r²SCAN run on tetragonal perovskite PbVO3 finished: min. optical phonon freq. = 131 cm^-1
r²SCAN run on K3ScNb2O8 [P-3m1] finished: min. optical phonon freq. = 20 cm^-1, width of the negative-permittivity region between 770 and 1250 cm⁻¹ = 62.3 cm^-1
r2SCAN+U+rVV10 run on Li7W5O16 (lithium tungsten oxide) [Cm] finished: min. optical phonon freq. = -255 cm^-1
r2SCAN+rVV10 run on Sr4Ti3O10 (strontium titanium oxide) [I4/mmm] finished: min. optical phonon freq. = 73 cm^-1, top of the phonon spectrum at Γ with the LO–TO correction applied = 764 cm^-1